Simulation summary

## Cu3LaS3 [R-3], Sc-for-La substitution, 1 out of 4
r²SCAN0 results
calculated widest band gap in the vicinity of the Fermi level: 3.011 eV
calculated energy gap between occupied and unoccupied states: 3.011 eV

## Ga2AgAsSeS [C2221]
DFT-PBEsol results
ρ: 5.292 g/cm³
⟨d_NN⟩: 2.392 Å
lattice parameter a: 5.555 Å
b-axis lattice constant: 17.67 Å
unit-cell parameter c: 5.540 Å
average bond length from Se to its 4 closest atoms: 2.540 Å

## Al2Au4Mn [I4/mmm], neutral vacancy on the Al sublattice, 28-atom supercell
HSE12s results
remark: doubtful
net spin magnetization integrated over the cell: 0.101 μB

## Zn4Pt5W [P4/mmm], (101) slab, film 11.0 angstroms in thickness
HSE03 results
calculated energy gap: 0.00 eV